Simulation summary

r2SCAN gives orthorhombic Li4Mg2Cd2Bi3Sb (Fmm2, #42) an electron band mass of 0.04 m₀.
r2SCAN predicts that monoclinic BaHfS3 (C2/m, #12) has an electron band mass of 0.32 m₀.
LDA predicts that tetragonal ordered Cs0.5Rb0.5F (P4/mmm, #123) has an electron band mass of 0.49 m₀.
TASK predicts that CaCdSn2O6 (Imm2) has an electron band mass of 0.30 m₀.